Relaxed structures from a DFT study of F on N's site next to Mn on Ga's site in GaN (P63mc)

They can include metastable forms and reference structures, such as a clean host or a free molecule. Learned potentials proposed many of the starting structures, and made any amorphous part.

A periodic cell (FGa77MnN77, charge -1, net moment 5 μB), relaxed in HSE06:
156
Lattice="11.1438 -2.7574 5.1846 -1.592 -8.2721 10.3692 6.3679 -5.5148 -10.3692" pbc="T T T"
N 7.962 -6.437 -8.415
Ga 6.359 -7.361 -7.802
N 6.346 -7.372 -5.859
N 9.573 -7.368 -5.853
N 12.733 -7.337 -5.8
N 4.775 -4.594 -5.836
Ga 7.957 -6.49 -5.273
Ga 6.364 -9.205 -5.198
Ga 4.772 -6.433 -5.198
Ga 11.139 -6.424 -5.178
N 6.364 -9.214 -3.252
N 7.943 -6.51 -3.348
N 4.772 -6.426 -3.251
N 6.376 -3.676 -3.26
N 9.55 -9.205 -3.241
N 12.726 -9.182 -3.219
N 15.916 -9.187 -3.23
N 11.13 -6.416 -3.229
N 3.207 -3.68 -3.221
Ga 7.992 -4.633 -2.99
Ga 4.776 -10.116 -2.595
Ga 7.961 -10.114 -2.595
Ga 11.139 -10.112 -2.586
Ga 14.32 -10.108 -2.598
Ga 6.352 -7.371 -2.616
Ga 9.548 -7.363 -2.577
Ga 15.912 -7.351 -2.602
Ga 12.721 -7.341 -2.582
Ga 4.801 -4.602 -2.566
F 8.729 -5.113 -1.332
N 6.287 -7.398 -0.701
N 9.646 -7.446 -0.662
N 6.366 -12.872 -0.635
N 4.767 -10.127 -0.641
N 7.959 -10.118 -0.641
N 11.165 -10.143 -0.637
N 14.327 -10.109 -0.643
N 3.176 -7.344 -0.639
N 12.753 -7.342 -0.631
N 4.853 -4.577 -0.621
N 11.112 -4.557 -0.596
N 3.189 -1.841 -0.635
Ga 4.774 -11.952 0
Ga 11.154 -11.963 -0.005
Ga 7.958 -11.947 -0.006
Ga 14.33 -11.947 -0.003
Ga 3.189 -9.182 -0.006
Ga 6.36 -9.183 -0.022
Ga 9.574 -9.211 -0.005
Ga 12.733 -9.186 -0.005
Ga 4.793 -6.425 -0.009
Ga 11.129 -6.431 -0.006
Ga 14.332 -6.431 0.007
Ga 3.237 -3.685 -0.006
Ga 1.598 -0.926 -0.003
Mn 7.944 -6.463 0.052
Ga 6.584 -3.695 0.06
Ga 9.412 -3.652 0.057
N 9.554 -14.699 1.947
N 11.152 -11.948 1.949
N 6.362 -9.181 1.94
N 3.185 -3.684 1.948
N 4.775 -11.947 1.956
N 7.96 -11.943 1.952
N 14.331 -11.945 1.953
N 3.178 -9.189 1.951
N 9.561 -9.192 1.955
N 12.738 -9.19 1.952
N 1.589 -6.437 1.954
N 4.774 -6.433 1.957
N 11.155 -6.435 1.962
N 6.345 -3.654 2.041
N 9.558 -3.673 2.015
N 7.963 -6.423 2.092
Ga 6.369 -12.867 2.578
Ga 9.561 -12.866 2.571
Ga 12.74 -12.865 2.593
Ga 4.777 -10.099 2.576
Ga 7.959 -10.089 2.565
Ga 11.147 -10.109 2.591
Ga 14.332 -10.104 2.592
Ga 12.747 -7.351 2.591
Ga 3.187 -7.349 2.589
Ga 6.37 -7.343 2.61
Ga 9.556 -7.347 2.605
Ga 1.596 -4.598 2.585
Ga 4.776 -4.596 2.603
Ga 7.945 -4.586 2.632
Ga 11.149 -4.601 2.599
Ga 3.199 -1.847 2.57
Ga 6.363 -1.827 2.614
N 6.374 -12.872 4.543
N 9.57 -12.868 4.518
N 12.739 -12.862 4.549
N 4.773 -10.102 4.532
N 7.96 -10.083 4.515
N 11.144 -10.112 4.548
N 3.183 -7.353 4.547
N 12.762 -7.35 4.548
N 1.594 -4.599 4.538
N 14.323 -15.621 4.562
N 1.588 -10.105 4.555
N 6.358 -7.357 4.57
N 9.57 -7.355 4.568
N 4.773 -4.604 4.562
N 7.956 -4.584 4.592
N 11.148 -4.598 4.559
Ga 4.759 -11.936 5.136
Ga 7.999 -11.919 5.102
Ga 12.733 -14.697 5.195
Ga 11.148 -11.948 5.191
Ga 3.18 -9.188 5.187
Ga 6.366 -9.19 5.184
Ga 9.557 -9.187 5.184
Ga 12.738 -9.189 5.183
Ga 1.592 -6.436 5.185
Ga 4.773 -6.437 5.197
Ga 7.963 -6.434 5.177
Ga 11.163 -6.439 5.184
Ga 3.186 -3.685 5.184
Ga 6.36 -3.668 5.194
Ga 9.552 -3.676 5.187
N 7.996 -11.911 7.037
N 12.73 -14.699 7.146
N 11.135 -11.951 7.147
N 3.195 -9.2 7.14
N 6.368 -9.196 7.135
N 9.553 -9.193 7.138
N 1.593 -6.442 7.139
N 4.775 -6.44 7.148
N 7.959 -6.435 7.14
N 11.146 -6.442 7.135
Ga 9.527 -12.856 7.81
Ga 12.73 -12.862 7.785
Ga 1.601 -10.114 7.781
Ga 4.787 -10.114 7.799
Ga 7.958 -10.111 7.765
Ga 11.143 -10.112 7.78
Ga -0.001 -7.356 7.778
Ga 3.185 -7.359 7.782
Ga 6.37 -7.356 7.777
Ga 9.55 -7.355 7.771
N 4.77 -10.09 9.736
N 7.957 -10.106 9.718
N 11.146 -10.109 9.734
N 3.18 -7.352 9.734
N 6.379 -7.358 9.73
N 9.548 -7.361 9.725
Ga 11.124 -11.949 10.381
Ga 3.191 -9.198 10.365
Ga 6.363 -9.194 10.368
Ga 9.548 -9.201 10.366
N 11.153 -11.951 12.336
N 6.369 -9.188 12.33
N 9.549 -9.198 12.323
Ga 7.958 -10.105 12.979

A periodic cell (FGa77MnN77, net moment 4 μB), relaxed in HSE06:
156
Lattice="11.1438 -2.7574 5.1846 -1.592 -8.2721 10.3692 6.3679 -5.5148 -10.3692" pbc="T T T"
N 7.961 -6.433 -8.406
Ga 6.361 -7.358 -7.784
N 6.36 -7.365 -5.834
N 9.562 -7.361 -5.835
N 12.737 -7.353 -5.824
N 4.769 -4.605 -5.843
Ga 6.362 -9.202 -5.187
Ga 7.959 -6.47 -5.225
Ga 4.772 -6.439 -5.194
Ga 11.147 -6.433 -5.191
N 7.961 -6.463 -3.261
N 6.323 -3.653 -3.3
N 6.368 -9.194 -3.24
N 9.554 -9.201 -3.244
N 12.733 -9.191 -3.225
N 15.917 -9.194 -3.23
N 4.77 -6.427 -3.243
N 11.154 -6.429 -3.248
N 3.175 -3.671 -3.233
Ga 7.924 -4.601 -2.919
Ga 4.781 -10.105 -2.588
Ga 7.96 -10.104 -2.592
Ga 11.144 -10.113 -2.587
Ga 14.325 -10.116 -2.594
Ga 6.352 -7.36 -2.579
Ga 9.577 -7.365 -2.599
Ga 12.737 -7.353 -2.586
Ga 15.913 -7.355 -2.607
Ga 4.757 -4.597 -2.607
F 7.392 -4.639 -1.021
N 6.305 -7.372 -0.665
N 9.663 -7.401 -0.69
N 6.369 -12.863 -0.631
N 4.771 -10.117 -0.635
N 7.962 -10.101 -0.639
N 11.159 -10.134 -0.637
N 14.33 -10.124 -0.641
N 3.16 -7.352 -0.641
N 12.767 -7.361 -0.637
N 4.699 -4.593 -0.645
N 11.216 -4.605 -0.64
N 3.178 -1.835 -0.633
Ga 11.155 -11.959 -0.001
Ga 14.328 -11.959 0.001
Ga 4.778 -11.942 0.009
Ga 7.956 -11.931 0
Ga 6.363 -9.168 -0.011
Ga 9.57 -9.189 -0.01
Ga 12.741 -9.197 -0.005
Ga 4.769 -6.451 -0.006
Mn 8.037 -6.437 0.045
Ga 11.166 -6.447 -0.001
Ga 14.335 -6.434 -0.004
Ga 3.121 -3.676 0.001
Ga 1.589 -0.91 0.009
Ga 9.63 -3.739 0.088
Ga 6.136 -3.572 0.059
N 9.556 -14.707 1.948
N 3.18 -9.187 1.947
N 6.369 -9.182 1.949
N 6.366 -3.676 1.948
N 11.147 -11.951 1.952
N 4.778 -11.946 1.964
N 7.96 -11.944 1.957
N 14.33 -11.949 1.954
N 9.556 -9.185 1.951
N 12.734 -9.193 1.951
N 1.585 -6.435 1.955
N 4.77 -6.434 1.954
N 11.147 -6.431 1.96
N 3.179 -3.679 1.954
N 9.592 -3.653 2.037
N 7.959 -6.42 2.074
Ga 6.37 -12.864 2.591
Ga 9.556 -12.863 2.583
Ga 12.739 -12.865 2.592
Ga 4.779 -10.095 2.576
Ga 7.961 -10.095 2.58
Ga 11.141 -10.108 2.589
Ga 14.325 -10.109 2.591
Ga 3.18 -7.351 2.59
Ga 12.729 -7.357 2.588
Ga 6.37 -7.344 2.604
Ga 9.551 -7.346 2.609
Ga 1.585 -4.6 2.596
Ga 4.765 -4.611 2.603
Ga 7.982 -4.593 2.606
Ga 11.17 -4.604 2.623
Ga 3.187 -1.842 2.585
Ga 6.374 -1.826 2.603
N 9.558 -12.869 4.536
N 12.733 -12.868 4.544
N 1.618 -10.11 4.544
N 4.781 -10.093 4.529
N 7.96 -10.105 4.54
N 11.133 -10.114 4.545
N 12.705 -7.359 4.544
N 3.183 -7.346 4.546
N 1.592 -4.595 4.545
N 4.78 -4.597 4.547
N 14.329 -15.615 4.57
N 6.368 -12.871 4.561
N 6.357 -7.358 4.566
N 9.55 -7.36 4.569
N 7.955 -4.58 4.565
N 11.15 -4.599 4.572
Ga 4.744 -11.929 5.117
Ga 7.981 -11.938 5.148
Ga 12.734 -14.7 5.19
Ga 11.147 -11.948 5.183
Ga 14.327 -11.946 5.177
Ga 3.193 -9.181 5.18
Ga 6.372 -9.191 5.186
Ga 9.549 -9.193 5.193
Ga 12.722 -9.197 5.184
Ga 1.593 -6.429 5.188
Ga 4.775 -6.436 5.192
Ga 7.953 -6.431 5.175
Ga 11.128 -6.439 5.198
Ga 3.186 -3.684 5.181
Ga 6.367 -3.674 5.195
Ga 9.55 -3.672 5.187
N 12.732 -14.702 7.138
N 7.962 -11.956 7.129
N 11.142 -11.948 7.136
N 3.183 -9.184 7.138
N 6.372 -9.205 7.146
N 1.591 -6.43 7.141
N 4.778 -6.438 7.145
N 7.956 -6.439 7.138
N 11.138 -6.441 7.148
N 9.543 -9.206 7.15
Ga 9.563 -12.878 7.785
Ga 12.738 -12.865 7.775
Ga 1.595 -10.108 7.778
Ga 4.77 -10.104 7.756
Ga 7.958 -10.124 7.799
Ga 11.143 -10.114 7.783
Ga 6.37 -7.359 7.778
Ga 9.544 -7.361 7.778
Ga 0.002 -7.349 7.784
Ga 3.182 -7.345 7.776
N 4.762 -10.099 9.719
N 11.151 -10.11 9.737
N 6.373 -7.381 9.734
N 9.548 -7.369 9.732
N 3.18 -7.341 9.731
N 7.963 -10.162 9.752
Ga 11.183 -11.945 10.377
Ga 3.163 -9.161 10.366
Ga 6.382 -9.217 10.38
Ga 9.553 -9.205 10.377
N 11.155 -11.944 12.332
N 6.373 -9.195 12.33
N 9.557 -9.186 12.329
Ga 7.973 -10.09 12.991

A periodic cell (FGa77MnN77, charge +1, net moment 5 μB), relaxed in HSE06:
156
Lattice="11.1438 -2.7574 5.1846 -1.592 -8.2721 10.3692 6.3679 -5.5148 -10.3692" pbc="T T T"
N 7.963 -6.432 -8.408
Ga 6.367 -7.354 -7.78
N 6.367 -7.356 -5.826
N 9.56 -7.359 -5.827
N 12.738 -7.353 -5.82
N 4.778 -4.596 -5.828
Ga 6.371 -9.194 -5.191
Ga 7.963 -6.463 -5.213
Ga 4.772 -6.436 -5.195
Ga 11.148 -6.433 -5.19
N 6.367 -9.202 -3.245
N 9.552 -9.202 -3.243
N 12.733 -9.189 -3.226
N 15.921 -9.192 -3.225
N 7.961 -6.452 -3.223
N 4.766 -6.43 -3.246
N 11.153 -6.429 -3.244
N 3.186 -3.674 -3.228
N 6.356 -3.668 -3.235
Ga 7.962 -4.596 -2.904
Ga 4.776 -10.109 -2.589
Ga 7.959 -10.109 -2.593
Ga 11.143 -10.112 -2.589
Ga 14.325 -10.111 -2.594
Ga 6.336 -7.372 -2.594
Ga 9.584 -7.373 -2.592
Ga 12.742 -7.353 -2.589
Ga 15.918 -7.353 -2.597
Ga 4.764 -4.607 -2.607
N 6.265 -7.398 -0.684
N 9.655 -7.399 -0.682
F 7.961 -4.405 -0.69
N 6.369 -12.868 -0.635
N 4.763 -10.131 -0.639
N 7.959 -10.104 -0.639
N 11.159 -10.128 -0.64
N 14.33 -10.112 -0.643
N 3.157 -7.352 -0.641
N 12.762 -7.35 -0.638
N 4.773 -4.603 -0.646
N 11.149 -4.603 -0.645
N 3.184 -1.839 -0.635
Ga 4.776 -11.954 0.007
Ga 11.151 -11.95 0
Ga 7.955 -11.936 0.001
Ga 14.328 -11.944 -0.001
Ga 6.349 -9.197 -0.009
Ga 9.571 -9.199 -0.008
Ga 12.739 -9.192 -0.005
Mn 7.96 -6.572 0.039
Ga 4.757 -6.461 0.004
Ga 11.161 -6.46 0.006
Ga 14.336 -6.435 0
Ga 3.15 -3.678 0
Ga 1.59 -0.914 0.006
Ga 6.159 -3.551 0.08
N 12.733 -9.191 1.95
N 3.188 -3.679 1.95
N 9.555 -14.706 1.951
N 4.779 -11.95 1.964
N 7.959 -11.946 1.96
N 11.147 -11.949 1.952
N 14.33 -11.949 1.952
N 3.183 -9.189 1.951
N 6.365 -9.186 1.951
N 9.554 -9.186 1.951
N 1.588 -6.434 1.954
N 4.771 -6.435 1.957
N 11.147 -6.433 1.958
N 6.369 -3.673 1.956
N 9.552 -3.673 1.959
N 7.959 -6.423 2.06
Ga 6.371 -12.866 2.595
Ga 9.556 -12.861 2.585
Ga 12.738 -12.859 2.595
Ga 4.778 -10.103 2.584
Ga 7.96 -10.097 2.58
Ga 11.141 -10.107 2.589
Ga 14.321 -10.11 2.591
Ga 3.179 -7.354 2.592
Ga 9.551 -7.351 2.61
Ga 12.735 -7.358 2.588
Ga 6.366 -7.35 2.61
Ga 1.59 -4.598 2.591
Ga 4.764 -4.613 2.608
Ga 7.96 -4.607 2.617
Ga 11.158 -4.611 2.612
Ga 3.187 -1.841 2.588
Ga 6.371 -1.819 2.611
N 9.56 -12.869 4.539
N 12.735 -12.87 4.546
N 1.601 -10.112 4.543
N 4.776 -10.102 4.544
N 7.96 -10.1 4.542
N 11.135 -10.112 4.545
N 12.729 -7.356 4.543
N 3.182 -7.35 4.547
N 1.594 -4.597 4.541
N 4.781 -4.597 4.548
N 14.327 -15.629 4.555
N 6.373 -12.869 4.573
N 6.359 -7.356 4.565
N 9.558 -7.354 4.565
N 7.959 -4.58 4.561
N 11.144 -4.594 4.554
Ga 4.757 -11.934 5.144
Ga 7.987 -11.931 5.143
Ga 12.737 -14.704 5.19
Ga 11.15 -11.946 5.181
Ga 14.326 -11.949 5.18
Ga 3.187 -9.183 5.182
Ga 6.368 -9.188 5.184
Ga 9.554 -9.188 5.185
Ga 12.722 -9.196 5.185
Ga 1.595 -6.431 5.185
Ga 4.774 -6.436 5.192
Ga 7.958 -6.432 5.176
Ga 11.141 -6.435 5.191
Ga 3.186 -3.686 5.182
Ga 6.367 -3.673 5.196
Ga 9.551 -3.676 5.197
N 12.738 -14.705 7.138
N 7.975 -11.94 7.133
N 11.145 -11.947 7.139
N 3.182 -9.19 7.14
N 6.368 -9.195 7.144
N 9.552 -9.193 7.142
N 1.588 -6.435 7.138
N 4.774 -6.436 7.143
N 7.958 -6.433 7.135
N 11.147 -6.432 7.141
Ga 9.568 -12.878 7.763
Ga 12.742 -12.868 7.771
Ga 1.592 -10.11 7.778
Ga 4.773 -10.094 7.767
Ga 7.963 -10.095 7.768
Ga 11.145 -10.109 7.776
Ga 0.001 -7.351 7.781
Ga 3.181 -7.345 7.775
Ga 6.369 -7.347 7.774
Ga 9.551 -7.347 7.768
N 4.773 -10.093 9.727
N 7.963 -10.096 9.728
N 11.142 -10.112 9.733
N 6.373 -7.36 9.73
N 3.181 -7.341 9.73
N 9.552 -7.344 9.722
Ga 11.179 -11.947 10.371
Ga 3.16 -9.156 10.371
Ga 6.37 -9.177 10.383
Ga 9.575 -9.158 10.371
Ga 8.171 -11.824 10.452
N 11.141 -11.949 12.323
N 6.37 -9.191 12.328
N 9.55 -9.195 12.321
Ga 7.96 -10.091 12.985

A periodic cell (FGa77MnN77, charge +2, net moment 4 μB), relaxed in HSE06:
156
Lattice="11.1438 -2.7574 5.1846 -1.592 -8.2721 10.3692 6.3679 -5.5148 -10.3692" pbc="T T T"
N 7.96 -6.433 -8.41
Ga 6.364 -7.355 -7.787
N 6.366 -7.355 -5.83
N 9.56 -7.36 -5.827
N 12.738 -7.354 -5.821
N 4.773 -4.6 -5.829
Ga 6.372 -9.19 -5.189
Ga 7.962 -6.463 -5.226
Ga 4.775 -6.437 -5.192
Ga 11.147 -6.439 -5.186
N 6.369 -9.192 -3.232
N 9.552 -9.195 -3.233
N 12.741 -9.197 -3.242
N 15.919 -9.193 -3.241
N 7.96 -6.453 -3.235
N 4.776 -6.434 -3.232
N 11.145 -6.443 -3.228
N 3.182 -3.677 -3.232
N 6.351 -3.666 -3.234
Ga 7.946 -4.603 -2.903
Ga 4.774 -10.104 -2.591
Ga 7.96 -10.114 -2.595
Ga 11.149 -10.112 -2.601
Ga 14.331 -10.111 -2.595
Ga 6.352 -7.364 -2.607
Ga 9.565 -7.369 -2.607
Ga 12.747 -7.365 -2.597
Ga 15.917 -7.357 -2.602
Ga 4.758 -4.604 -2.608
F 7.862 -4.65 -0.675
N 6.367 -12.866 -0.635
N 4.767 -10.116 -0.638
N 7.957 -10.107 -0.637
N 11.15 -10.107 -0.646
N 14.334 -10.113 -0.643
N 3.184 -7.351 -0.638
N 6.354 -7.358 -0.647
N 9.559 -7.357 -0.648
N 12.747 -7.374 -0.643
N 11.193 -4.657 -0.61
N 4.764 -4.603 -0.648
N 3.184 -1.84 -0.635
Ga 4.774 -11.955 0.002
Ga 7.953 -11.947 0.005
Ga 11.14 -11.938 0.002
Ga 14.328 -11.944 0
Ga 6.35 -9.226 0.002
Ga 9.565 -9.227 0.001
Ga 12.747 -9.205 0.001
Ga 11.171 -6.48 0.018
Ga 4.76 -6.442 0.012
Ga 14.327 -6.439 -0.005
Ga 3.143 -3.675 0.002
Ga 1.587 -0.914 0.002
Ga 7.956 -6.681 0.071
Ga 6.15 -3.553 0.071
N 7.963 -6.432 1.946
N 6.37 -3.673 1.945
N 9.58 -3.661 1.893
N 9.554 -14.706 1.952
N 4.777 -11.949 1.96
N 7.958 -11.947 1.964
N 11.14 -11.945 1.956
N 14.328 -11.949 1.954
N 3.184 -9.189 1.953
N 6.37 -9.186 1.953
N 9.551 -9.189 1.952
N 12.735 -9.196 1.954
N 1.588 -6.436 1.956
N 4.776 -6.433 1.955
N 11.147 -6.443 1.959
N 3.187 -3.68 1.951
Ga 6.368 -12.867 2.595
Ga 9.554 -12.864 2.594
Ga 12.734 -12.853 2.6
Ga 4.773 -10.107 2.587
Ga 7.96 -10.108 2.593
Ga 11.145 -10.111 2.599
Ga 14.324 -10.114 2.592
Ga 3.176 -7.355 2.595
Ga 6.35 -7.358 2.609
Ga 9.57 -7.363 2.612
Ga 12.741 -7.364 2.594
Ga 1.588 -4.598 2.593
Ga 4.761 -4.607 2.609
Ga 7.971 -4.589 2.562
Ga 11.173 -4.607 2.589
Ga 3.185 -1.841 2.587
Ga 6.37 -1.815 2.61
N 14.327 -15.628 4.535
N 1.611 -10.117 4.544
N 4.781 -10.101 4.543
N 3.183 -7.35 4.546
N 9.549 -7.353 4.55
N 12.727 -7.36 4.544
N 6.37 -7.349 4.548
N 1.593 -4.596 4.545
N 4.782 -4.596 4.546
N 7.969 -4.591 4.506
N 11.143 -4.594 4.535
N 6.372 -12.866 4.579
N 9.557 -12.871 4.554
N 12.734 -12.866 4.551
N 7.964 -10.104 4.553
N 11.141 -10.112 4.553
Ga 4.752 -11.934 5.143
Ga 12.738 -14.704 5.184
Ga 7.984 -11.935 5.16
Ga 11.148 -11.948 5.191
Ga 14.323 -11.948 5.187
Ga 3.19 -9.184 5.183
Ga 6.371 -9.185 5.183
Ga 9.556 -9.189 5.192
Ga 12.731 -9.197 5.189
Ga 1.592 -6.433 5.185
Ga 4.773 -6.434 5.187
Ga 7.961 -6.428 5.18
Ga 11.139 -6.433 5.184
Ga 3.186 -3.685 5.182
Ga 6.375 -3.679 5.178
Ga 9.553 -3.676 5.178
N 12.736 -14.707 7.135
N 3.184 -9.188 7.139
N 6.364 -9.186 7.141
N 1.59 -6.433 7.138
N 4.774 -6.433 7.136
N 7.96 -6.431 7.13
N 11.145 -6.434 7.133
N 11.14 -11.953 7.151
N 7.969 -11.944 7.177
N 9.547 -9.192 7.15
Ga 9.575 -12.893 7.777
Ga 12.743 -12.872 7.775
Ga 1.598 -10.111 7.779
Ga 4.772 -10.09 7.763
Ga 7.95 -10.079 7.777
Ga 11.143 -10.111 7.783
Ga 0.005 -7.349 7.782
Ga 3.182 -7.345 7.773
Ga 6.367 -7.338 7.775
Ga 9.552 -7.344 7.773
N 4.775 -10.097 9.723
N 11.135 -10.116 9.737
N 3.181 -7.34 9.729
N 6.358 -7.332 9.728
N 9.555 -7.337 9.726
N 7.931 -10.038 9.759
Ga 11.191 -11.951 10.381
Mn 8.171 -11.827 10.359
Ga 3.157 -9.157 10.371
Ga 9.573 -9.151 10.38
Ga 6.344 -9.143 10.39
N 11.155 -11.947 12.327
N 6.363 -9.181 12.33
N 9.559 -9.184 12.325
Ga 7.964 -10.079 12.959

A periodic cell (FGa77MnN77, charge +2, net moment 4 μB), relaxed in HSE06:
156
Lattice="11.1438 -2.7574 5.1846 -1.592 -8.2721 10.3692 6.3679 -5.5148 -10.3692" pbc="T T T"
N 7.961 -6.433 -8.404
Ga 6.364 -7.353 -7.781
N 6.367 -7.352 -5.818
N 9.558 -7.355 -5.816
N 12.739 -7.357 -5.821
N 4.777 -4.599 -5.827
Ga 6.37 -9.188 -5.181
Ga 9.553 -9.194 -5.177
Ga 7.962 -6.459 -5.209
Ga 4.773 -6.435 -5.189
Ga 11.151 -6.435 -5.186
N 6.366 -9.185 -3.219
N 9.554 -9.185 -3.218
N 12.741 -9.192 -3.238
N 15.917 -9.196 -3.237
N 4.77 -6.429 -3.228
N 7.961 -6.441 -3.192
N 11.152 -6.43 -3.228
N 3.184 -3.671 -3.23
N 6.353 -3.663 -3.232
Ga 7.962 -4.577 -2.901
Ga 4.77 -10.111 -2.589
Ga 7.96 -10.107 -2.586
Ga 11.154 -10.113 -2.597
Ga 14.329 -10.113 -2.594
Ga 6.336 -7.357 -2.592
Ga 9.586 -7.358 -2.593
Ga 12.75 -7.358 -2.595
Ga 15.917 -7.359 -2.6
Ga 4.76 -4.598 -2.605
F 7.96 -4.481 -0.675
N 6.368 -12.864 -0.634
N 4.761 -10.124 -0.637
N 7.96 -10.095 -0.63
N 11.162 -10.12 -0.644
N 14.332 -10.111 -0.641
N 3.159 -7.352 -0.639
N 6.289 -7.361 -0.61
N 9.63 -7.362 -0.612
N 12.76 -7.353 -0.642
N 4.764 -4.598 -0.645
N 11.156 -4.598 -0.647
N 3.183 -1.834 -0.635
Ga 4.772 -11.959 0.008
Ga 11.154 -11.951 -0.001
Ga 7.956 -11.942 0.005
Ga 14.328 -11.944 0.001
Ga 6.34 -9.227 0.011
Ga 9.581 -9.228 0.009
Ga 12.745 -9.192 -0.002
Mn 7.96 -6.677 -0.011
Ga 4.72 -6.434 0.022
Ga 11.198 -6.434 0.018
Ga 14.339 -6.432 -0.002
Ga 3.141 -3.667 0.005
Ga 1.589 -0.91 0.009
Ga 6.152 -3.548 0.072
N 7.959 -6.465 1.892
N 6.366 -3.681 1.947
N 9.554 -3.681 1.946
N 9.555 -14.71 1.952
N 4.777 -11.953 1.964
N 7.96 -11.951 1.963
N 11.148 -11.952 1.951
N 14.328 -11.949 1.954
N 3.183 -9.188 1.953
N 6.363 -9.2 1.956
N 9.558 -9.2 1.954
N 12.735 -9.19 1.951
N 1.588 -6.429 1.957
N 4.764 -6.432 1.962
N 11.154 -6.43 1.959
N 3.185 -3.675 1.955
Ga 6.369 -12.868 2.599
Ga 9.559 -12.866 2.588
Ga 12.738 -12.863 2.595
Ga 4.767 -10.113 2.59
Ga 7.961 -10.11 2.588
Ga 11.151 -10.117 2.595
Ga 14.317 -10.114 2.593
Ga 3.169 -7.356 2.599
Ga 6.342 -7.37 2.588
Ga 9.576 -7.37 2.587
Ga 12.743 -7.359 2.594
Ga 1.587 -4.594 2.597
Ga 4.756 -4.606 2.613
Ga 7.96 -4.608 2.562
Ga 11.165 -4.605 2.612
Ga 3.185 -1.838 2.594
Ga 6.372 -1.821 2.609
N 14.325 -15.633 4.55
N 9.562 -12.872 4.544
N 12.735 -12.871 4.545
N 1.602 -10.111 4.543
N 4.775 -10.101 4.545
N 7.961 -10.101 4.542
N 11.137 -10.111 4.546
N 12.726 -7.355 4.545
N 3.182 -7.348 4.55
N 6.369 -7.35 4.533
N 9.548 -7.348 4.532
N 7.96 -4.606 4.507
N 6.372 -12.868 4.582
N 1.593 -4.589 4.553
N 4.777 -4.594 4.552
N 11.146 -4.593 4.551
Ga 4.755 -11.933 5.146
Ga 7.99 -11.933 5.145
Ga 12.737 -14.705 5.188
Ga 11.152 -11.947 5.182
Ga 14.319 -11.95 5.185
Ga 3.185 -9.181 5.184
Ga 6.369 -9.186 5.176
Ga 9.554 -9.185 5.179
Ga 12.719 -9.193 5.19
Ga 1.595 -6.426 5.188
Ga 4.776 -6.435 5.184
Ga 7.958 -6.436 5.179
Ga 11.137 -6.432 5.185
Ga 6.373 -3.681 5.18
Ga 9.547 -3.683 5.181
N 12.739 -14.705 7.137
N 7.979 -11.936 7.136
N 11.148 -11.944 7.138
N 3.18 -9.185 7.14
N 6.368 -9.189 7.134
N 9.553 -9.185 7.135
N 1.589 -6.426 7.142
N 4.777 -6.434 7.135
N 7.96 -6.433 7.129
N 11.144 -6.432 7.137
Ga 9.574 -12.87 7.762
Ga 12.741 -12.868 7.772
Ga 1.592 -10.105 7.778
Ga 4.773 -10.086 7.762
Ga 7.964 -10.086 7.76
Ga 11.144 -10.105 7.774
Ga 0.002 -7.347 7.782
Ga 3.182 -7.342 7.773
Ga 6.37 -7.345 7.772
Ga 9.553 -7.344 7.772
N 4.776 -10.093 9.723
N 7.961 -10.095 9.721
N 11.143 -10.106 9.731
N 6.374 -7.357 9.727
N 3.183 -7.337 9.729
N 9.554 -7.34 9.728
Ga 11.186 -11.937 10.37
Ga 8.176 -11.821 10.44
Ga 3.161 -9.154 10.371
Ga 6.371 -9.175 10.381
Ga 9.575 -9.156 10.37
N 11.142 -11.945 12.321
N 6.37 -9.195 12.324
N 9.549 -9.194 12.32
Ga 7.959 -10.093 12.98
